First-principles data

## MoTe2 monolayer contacted by VN(100)
r2SCAN+rVV10 results
rigid work of separation: 0.528 J/m^2
interlayer distance: 3.23 angstrom
contact work function: 3.79 eV
VL shift on addition of the two-dimensional layer: 0.259 eV

## C2/m Nb6C5(021)/P6_3/mmc Ru(0001) junction
r2SCAN+rVV10 results
interfacial work of separation: 3.93 J/m^2
shortest interfacial contact distance: 2.08 angstrom
ΔΦ (Nb6C5 relative to Ru): -1.64 eV

## I-42d AgAlSe2(101) on F-43m ZnTe(110)
r2SCAN+rVV10 results
interfacial work of separation: 0.278 J/m^2
shortest interfacial contact distance: 2.52 angstrom
interface dipole barrier: 0.0323 eV

## (105)-oriented paraelectric PbBi2Nb2O9 surface
r²SCAN results
VBM depth below vacuum: 6.60 eV

## Fm-3m Ag(111)/Fm-3m Au(111) junction, fit 2
r2SCAN+rVV10 results
interfacial work of separation: 2.29 J/m^2
shortest interfacial contact distance: 2.70 angstrom
ΔΦ (Ag relative to Au): -0.778 eV

## W3Mo13 [Amm2]
r²SCAN results
K0: 282 GPa

## Fm-3m Cs2ZrCl6(100)/I-42m Cu2WS4(001) junction
r2SCAN+rVV10 results
interfacial work of separation: 0.169 J/m^2
shortest interfacial contact distance: 3.59 angstrom
interface dipole barrier: -0.164 eV

## GaSe/SbI3 van der Waals heterostructure
r2SCAN+rVV10 with HSE06 band edges results
remark: this method failed a lab check: barrier for holes
valence band step from GaSe to SbI3: -0.106 eV

## R-3m Ba3As2O8(0001)/Cmcm Ta3N5(110) junction
r2SCAN+rVV10 results
interfacial work of separation: 0.884 J/m^2
shortest interfacial contact distance: 2.16 angstrom
interface dipole barrier: -3.41 eV

## interface of In0.5Al0.5As with In0.6875Al0.3125As on InAs(001)
HSE06 with spin–orbit coupling results
conduction band step from In0.5Al0.5As to In0.6875Al0.3125As: -0.231 eV
valence band step from In0.6875Al0.3125As to In0.5Al0.5As: -0.0473 eV
calculated band gap of In0.5Al0.5As: 1.03 eV
calculated band gap of In0.6875Al0.3125As: 0.749 eV

## R-3m CaCN2(11-20)/P-3m1 CaMg2N2(0001) interface
r2SCAN+rVV10 with HSE06 band edges results
valence band step from CaMg2N2 to CaCN2: -1.60 eV
conduction band step from CaMg2N2 to CaCN2: -0.0517 eV

## Fm-3m Cs2PbCl6(110)/Cc Cu2SnS3(010) interface
r2SCAN+rVV10 with HSE06 band edges results
valence band step from Cu2SnS3 to Cs2PbCl6: -1.55 eV
conduction band step from Cu2SnS3 to Cs2PbCl6: 0.272 eV